Calculated properties

β-SiC, W(C), charge state +2, off-center W, free-carrier scattering neglected, defect concentration 1×10²⁰ cm⁻³ by r2SCAN + T-matrix and Boltzmann transport (remark: this method missed its lab check on dopants that give free carriers; the defect's scattering is probably a little low) => mean phonon-defect scattering rate (2 THz) 5.1 ns⁻¹, mean phonon-defect scattering rate (3 THz) 120 ns⁻¹, mean phonon-defect scattering rate (4 THz) 730 ns⁻¹, mean phonon-defect scattering rate (6 THz) 100 ns⁻¹, mean phonon-defect scattering rate (8 THz) 200 ns⁻¹, mean phonon-defect scattering rate (12 THz) 150 ns⁻¹